Computed values

Q: What does PBEsol on r²SCAN geometries give for Ge diffusion via vacancies in RhAl (rhodium aluminide) (Pm-3m) (on Rh's site, paired with a vacancy of Rh) (remark: the same calculation in r2SCAN missed its lab check; an upper bound)?
A: The activation energy of diffusion at a fixed vacancy concentration is 3.26 eV.

Q: What does PBEsol on r²SCAN geometries give for Ir diffusion via vacancies in HfN (hafnium nitride) (Fm-3m) (on N's site, paired with a vacancy of N) (remark: the same calculation in r2SCAN missed its lab check)?
A: The activation energy of diffusion at a fixed vacancy concentration is 3.38 eV.

Q: What does RPBE on r²SCAN geometries give for Ca diffusion via vacancies in TiC (titanium carbide) (Fm-3m) (on Ti's site, paired with a vacancy of Ti) (remark: the same calculation in r2SCAN missed its lab check; an upper bound; a lower path may be missing)?
A: The activation energy of diffusion at a fixed vacancy concentration is 2.64 eV.

Q: What does RPBE on r²SCAN geometries give for K diffusion via vacancies in TiSi2 (titanium disilicide) (Cmcm) (on Si's site, paired with a vacancy of Si, axes a < c < b) (remark: the same calculation in r2SCAN missed its lab check)?
A: The activation energy of diffusion at a fixed vacancy concentration is 0.34 eV.

Q: What does r2SCAN give for Cd diffusion via vacancies in ZrSi2 (zirconium disilicide) (Cmcm) (on Si's site, paired with a vacancy of Si, axes c < a < b) (remark: this method missed its lab check)?
A: The activation energy of diffusion at a fixed vacancy concentration is 1.42 eV.

Task: estimate the RPBE on r²SCAN geometries result for Ge diffusion via vacancies in VN (vanadium nitride) (P-6m2) (on N's site, paired with a vacancy of N) (remark: the same calculation in r2SCAN missed its lab check; a structure wasn't relaxed in its final electronic state).
Answer: activation energy of diffusion at a fixed vacancy concentration 2.91 eV

Q: What does RPBE on r²SCAN geometries give for Zr diffusion via vacancies in AuAl2 (purple plague) (Fm-3m) (on Al's site, paired with a vacancy of Al) (remark: the same calculation in r2SCAN missed its lab check)?
A: The activation energy of diffusion at a fixed vacancy concentration is 0.55 eV.

Task: estimate the RPBE on r²SCAN geometries result for Ta migration by the vacancy mechanism in Mo3Al (Pm-3n) (on Mo's site, paired with a vacancy of Mo) (remark: the same calculation in r2SCAN missed its lab check; an upper bound).
Answer: activation energy of diffusion at a fixed vacancy concentration 3.30 eV

Task: estimate the r2SCAN result for V(N)-mediated Ga(N) diffusion in TiAlN2 (I41/amd) (an ordered alloy) (remark: this method missed its lab check).
Answer: activation energy of diffusion at a fixed vacancy concentration 2.85 eV

Task: estimate the r2SCAN result for La diffusion via vacancies in TiN (titanium nitride) (Fm-3m) (on Ti's site, paired with a vacancy of Ti) (remark: this method missed its lab check).
Answer: activation energy of diffusion at a fixed vacancy concentration 3.22 eV

Task: estimate the optB86b-vdW on r²SCAN geometries result for Ca diffusion via vacancies in HfC (hafnium carbide) (Fm-3m) (on Hf's site, paired with a vacancy of Hf) (remark: the same calculation in r2SCAN missed its lab check; an upper bound; a lower path may be missing).
Answer: activation energy of diffusion at a fixed vacancy concentration 3.53 eV

Task: estimate the r2SCAN result for Pt migration by the vacancy mechanism in NbC (Fm-3m) (on C's site, paired with a vacancy of C) (remark: this method missed its lab check).
Answer: activation energy of diffusion at a fixed vacancy concentration 3.15 eV

Task: estimate the optB86b-vdW on r²SCAN geometries result for Ca diffusion via vacancies in Ti2AlC (P63/mmc) (on Al's site, paired with a vacancy of Al) (remark: the same calculation in r2SCAN missed its lab check; a structure wasn't relaxed in its final electronic state).
Answer: activation energy of diffusion at a fixed vacancy concentration 0.79 eV

Q: What does PBEsol on r²SCAN geometries give for Re diffusion via vacancies in Nb4N3 (I4/mmm) (on Nb's site, paired with a vacancy of Nb) (remark: the same calculation in r2SCAN missed its lab check)?
A: The activation energy of diffusion at a fixed vacancy concentration is 3.47 eV.

Task: estimate the RPBE on r²SCAN geometries result for Fe diffusion via vacancies in ZrN (zirconium nitride) (Fm-3m) (on N's site, paired with a vacancy of N) (remark: the same calculation in r2SCAN missed its lab check).
Answer: activation energy of diffusion at a fixed vacancy concentration 2.47 eV

Task: estimate the optB86b-vdW on r²SCAN geometries result for Co diffusion via vacancies in Ni3Si (trinickel silicide) (Pm-3m) (on Ni's site, paired with a vacancy of Ni) (remark: the same calculation in r2SCAN missed its lab check; an upper bound).
Answer: activation energy of diffusion at a fixed vacancy concentration 1.10 eV